Computed values

Cl solute at the Σ5(210)[001] STGB in fcc Rh, Rh-site substitution, d = 1.1 Å from the GB plane, GB area per solute 0.81 nm² by r2SCAN (remark: this method missed its lab check) => E_seg relative to a substitutional site in bulk Rh (negative if bound) -1.29 eV